compound & space group & case & functional & computed band gap E_g [eV] \\
\hline
TeS2 & R-3m & ε_biax = -3% in the (0001) plane & vdW-DF3-opt2 & 0.56 \\